DFT results

crystal  space group  case  theory  remark  result
C2 Ga1 Ni1 W4  P-6m2  -  r²SCAN+rVV10  doubtful: the average over energy may be far from the value at the Fermi level itself, and can even change the other way  mean density of states in a window of roughly ±0.2 eV centred on E_F 0.638 states/eV per atom
Cu1 Ga1 La1 Ni1  R3m  -  DFT-PBEsol  -  lowest zone-centre optic mode frequency (negative when imaginary) 85.74 cm^-1
Si3 Sn1  Cm  -  hybrid DFT (HSE06)  -  calculated energy gap 0.83 eV
YCrF6  R-3  -4.5% biaxial strain in the (0001) plane, other dimensions held  DFT-PBEsol  -  total magnetic moment per atom 0.38 μ_B/atom
Cd1 Mg1 O3 Zn1  Imm2  -  DFT-PBEsol  -  lowest zone-centre optic mode frequency (negative when imaginary) 80.51 cm^-1
Ba2 Cu1 Ni1  Amm2  -  MACE-MPA-0 (machine-learned potential)  doubtful: it relaxed to a cell whose proportions differ from the given one's by over 8%  arithmetic mean of the Voigt and Reuss shear moduli 8.47 GPa; polycrystalline Young's modulus (Hill) 20.42 GPa; Poisson's ratio (Voigt–Reuss–Hill average) 0.205; longitudinal wave speed c_L in a polycrystal 2.163 km s⁻¹; transverse sound velocity v_t of the polycrystalline aggregate 1.317 km s⁻¹; elastic Debye temperature θ_D 134.0 K
B1 Pd2  Pnnm  +1% uniaxial strain along [001]  HSEsol  -  mean density of states in a window of roughly ±0.2 eV centred on E_F 0.203 states/eV per atom; E_strain 0.735 meV/atom; σ (uniaxial, tension positive) 1.620 GPa
Al2 N5 Sc3  C2/m  -  hybrid DFT (HSE06)  -  calculated minimum direct energy gap 2.711 eV
Br1 Cs2 I3 Pb1  Immm  -  DFT (r2SCAN)  -  electron effective mass m* 0.22 m_e
Br3 Cl1 Sb4 Se4  Cm  -  PET-MAD-S 1.6+D3(BJ) (machine-learned potential)  -  formation energy from the elements -0.57 eV atom⁻¹
Al1 O3 Sc1  R3c  -  r²SCAN+D3(BJ)  -  relative permittivity ε_r (electronic contribution, averaged over directions) 3.912; long-wavelength index of refraction (isotropic average) 1.978; double refraction (n_e − n_o) -0.061
Cs1 Sc1 Te2  R3m  -  PET-OMat-S+D3(BJ) (machine-learned potential)  without LO-TO splitting  highest phonon wavenumber at q = 0 (without LO–TO splitting) 237 cm^-1